Simulation summary

2×1-reconstructed Si(001), otherwise H-terminated, reaction GeH3* + H* → GeH2* + H2(g) (elimination from an adsorbed fragment; the group's H leaves with the other site's H) at neighbouring atoms of two dimers in one row (Si-GeH3 and Si-H), 2.36 nm² cell | transition-state theory on RPBE//r2SCAN+rVV10 (remark: not checked against measurements) | decadic logarithm of the kinetic constant for passing over the barrier, k in s⁻¹, at 400 °C: -6.7 | decadic logarithm of the kinetic constant for passing over the barrier, k in s⁻¹, at 600 °C: -2.2 | decadic logarithm of the kinetic constant for passing over the barrier, k in s⁻¹, at 800 °C: 0.7 | decadic logarithm of the kinetic constant for passing over the barrier, k in s⁻¹, at 1000 °C: 2.7
α-cristobalite SiO2(101) with 4.9 single silanols per nm², reaction O-AlEt2* → O-AlHEt* + CH2=CH2 (β-hydride elimination; following O-H* + AlEt3 → O-AlEt2* + C2H6; the grafted Al is bonded to one O and one OH of the surface), 1.63 nm² cell | transition-state theory on RPBE//r2SCAN+rVV10 (remark: not checked against measurements) | decadic logarithm of the kinetic constant for passing over the barrier, k in s⁻¹, at 100 °C: -7.8 | decadic logarithm of the kinetic constant for passing over the barrier, k in s⁻¹, at 200 °C: -3.3 | decadic logarithm of the kinetic constant for passing over the barrier, k in s⁻¹, at 300 °C: -0.4 | decadic logarithm of the kinetic constant for passing over the barrier, k in s⁻¹, at 400 °C: 1.6